r2SCAN gives Sc₂HfAu₃ [Cmmm, #65] a volume-specific absorption cross-section σ_abs/V of a small sphere in H₂O (400–700 nm) of 25 μm²/μm³ and a volume-specific absorption cross-section σ_abs/V of a small sphere in H₂O (700–1350 nm) of 9.0 μm²/μm³.

r2SCAN gives Cr₂Ni₅Ru [Immm, #71] a volume-specific absorption cross-section σ_abs/V of a small sphere in H₂O (400–700 nm) of 11 μm²/μm³ and a volume-specific absorption cross-section σ_abs/V of a small sphere in H₂O (700–1350 nm) of 3.1 μm²/μm³.

r2SCAN predicts that Nd₂Ni₂In [P4/mbm, #127] has a volume-specific absorption cross-section σ_abs/V of a small sphere in H₂O (400–700 nm) of 17 μm²/μm³ and a volume-specific absorption cross-section σ_abs/V of a small sphere in H₂O (700–1350 nm) of 5.3 μm²/μm³.

r2SCAN gives Ba2Rh5Ga4 [Fmmm] a volume-specific absorption cross-section σ_abs/V of a small sphere in H₂O (400–700 nm) of 22 μm²/μm³ and a volume-specific absorption cross-section σ_abs/V of a small sphere in H₂O (700–1350 nm) of 5.1 μm²/μm³.

r2SCAN predicts that LaRuAl5 [P4/mmm] has a volume-specific absorption cross-section σ_abs/V of a small sphere in H₂O (400–700 nm) of 16 μm²/μm³ and a volume-specific absorption cross-section σ_abs/V of a small sphere in H₂O (700–1350 nm) of 6.5 μm²/μm³.

r2SCAN predicts that Ba2PdAu4Ga3 [P-4m2] has a volume-specific absorption cross-section σ_abs/V of a small sphere in H₂O (400–700 nm) of 25 μm²/μm³ and a volume-specific absorption cross-section σ_abs/V of a small sphere in H₂O (700–1350 nm) of 5.7 μm²/μm³.

r2SCAN predicts that BaRuRhAs2 [I-4m2] has a volume-specific absorption cross-section σ_abs/V of a small sphere in H₂O (400–700 nm) of 17 μm²/μm³ and a volume-specific absorption cross-section σ_abs/V of a small sphere in H₂O (700–1350 nm) of 5.5 μm²/μm³.

r2SCAN predicts that Zr₂RhAs [Amm2, #38] has a volume-specific absorption cross-section σ_abs/V of a small sphere in H₂O (400–700 nm) of 12 μm²/μm³ and a volume-specific absorption cross-section σ_abs/V of a small sphere in H₂O (700–1350 nm) of 4.7 μm²/μm³.

r2SCAN gives Y₂Ru₃RhSi₄ [P4̄m2, #115] a volume-specific absorption cross-section σ_abs/V of a small sphere in H₂O (400–700 nm) of 19 μm²/μm³ and a volume-specific absorption cross-section σ_abs/V of a small sphere in H₂O (700–1350 nm) of 7.4 μm²/μm³.

r2SCAN predicts that Y₂RhAs [Amm2, #38] has a volume-specific absorption cross-section σ_abs/V of a small sphere in H₂O (400–700 nm) of 14 μm²/μm³ and a volume-specific absorption cross-section σ_abs/V of a small sphere in H₂O (700–1350 nm) of 5.5 μm²/μm³.

r2SCAN predicts that Rh3PdGe2 [Pmc21] has a volume-specific absorption cross-section σ_abs/V of a small sphere in H₂O (400–700 nm) of 16 μm²/μm³ and a volume-specific absorption cross-section σ_abs/V of a small sphere in H₂O (700–1350 nm) of 4.4 μm²/μm³.

r2SCAN gives Y₆Sn₂ON [Fm3̄m, #225] a volume-specific absorption cross-section σ_abs/V of a small sphere in H₂O (400–700 nm) of 19 μm²/μm³ and a volume-specific absorption cross-section σ_abs/V of a small sphere in H₂O (700–1350 nm) of 7.1 μm²/μm³.

r2SCAN gives Sc₃PdO [I4/mcm, #140] a volume-specific absorption cross-section σ_abs/V of a small sphere in H₂O (400–700 nm) of 18 μm²/μm³ and a volume-specific absorption cross-section σ_abs/V of a small sphere in H₂O (700–1350 nm) of 7.7 μm²/μm³.

r2SCAN predicts that Pd₃Zn₂In₂ [C2/m, #12] has a volume-specific absorption cross-section σ_abs/V of a small sphere in H₂O (400–700 nm) of 27 μm²/μm³ and a volume-specific absorption cross-section σ_abs/V of a small sphere in H₂O (700–1350 nm) of 3.6 μm²/μm³.

r2SCAN gives MgRhAuZn [Pmmm, #47] a volume-specific absorption cross-section σ_abs/V of a small sphere in H₂O (400–700 nm) of 18 μm²/μm³ and a volume-specific absorption cross-section σ_abs/V of a small sphere in H₂O (700–1350 nm) of 5.9 μm²/μm³.

r2SCAN gives CaNi₃Ga₂ [P6/mmm, #191] a volume-specific absorption cross-section σ_abs/V of a small sphere in H₂O (400–700 nm) of 26 μm²/μm³ and a volume-specific absorption cross-section σ_abs/V of a small sphere in H₂O (700–1350 nm) of 4.2 μm²/μm³.

r2SCAN predicts that CuAg6 [C2/m] has a volume-specific absorption cross-section σ_abs/V of a small sphere in H₂O (400–700 nm) of 45 μm²/μm³ and a volume-specific absorption cross-section σ_abs/V of a small sphere in H₂O (700–1350 nm) of 0.43 μm²/μm³.

r²SCAN+rVV10 predicts that Ba₂SnBi₄ [I4/mmm, #139] has a volume-specific absorption cross-section σ_abs/V of a small sphere in H₂O (400–700 nm) of 26 μm²/μm³ and a volume-specific absorption cross-section σ_abs/V of a small sphere in H₂O (700–1350 nm) of 3.5 μm²/μm³.

r2SCAN predicts that TaAlB₄ [P6/mmm, #191] has a volume-specific absorption cross-section σ_abs/V of a small sphere in H₂O (400–700 nm) of 11 μm²/μm³ and a volume-specific absorption cross-section σ_abs/V of a small sphere in H₂O (700–1350 nm) of 4.9 μm²/μm³.

r2SCAN predicts that Ba2Ir3PdSb4 [P-4m2] has a volume-specific absorption cross-section σ_abs/V of a small sphere in H₂O (400–700 nm) of 26 μm²/μm³ and a volume-specific absorption cross-section σ_abs/V of a small sphere in H₂O (700–1350 nm) of 7.4 μm²/μm³.

r2SCAN gives Sc6FeBi2 [P-62m] a volume-specific absorption cross-section σ_abs/V of a small sphere in H₂O (400–700 nm) of 15 μm²/μm³ and a volume-specific absorption cross-section σ_abs/V of a small sphere in H₂O (700–1350 nm) of 6.1 μm²/μm³.

r2SCAN predicts that TaIrCu [Imm2, #44] has a volume-specific absorption cross-section σ_abs/V of a small sphere in H₂O (400–700 nm) of 10 μm²/μm³ and a volume-specific absorption cross-section σ_abs/V of a small sphere in H₂O (700–1350 nm) of 4.4 μm²/μm³.

r2SCAN predicts that SrMgPd2Zn2 [P-3m1] has a volume-specific absorption cross-section σ_abs/V of a small sphere in H₂O (400–700 nm) of 32 μm²/μm³ and a volume-specific absorption cross-section σ_abs/V of a small sphere in H₂O (700–1350 nm) of 3.5 μm²/μm³.

r2SCAN predicts that Co4GaS8 [F-43m] has a volume-specific absorption cross-section σ_abs/V of a small sphere in H₂O (400–700 nm) of 15 μm²/μm³ and a volume-specific absorption cross-section σ_abs/V of a small sphere in H₂O (700–1350 nm) of 3.1 μm²/μm³.